r2SCAN+rVV10 run on (101) surface of α-cristobalite SiO2 with 4.9 Q³ silanols/nm², band of the Si-O stretch of OH bonded to Mo and Si (mixed with the bend of OH bonded to Si; motion of the slab's own bonds; 2 modes per cell) at the reacting site after the step Mo(CO)6 → Mo(CO)5* + CO, 1.6 nm² cell (remark: such values missed their lab check in r2SCAN+rVV10; the product may have lower forms) finished: harmonic wavenumber of the band's lowest mode = 883 cm-1, harmonic wavenumber of the band's highest mode = 889 cm-1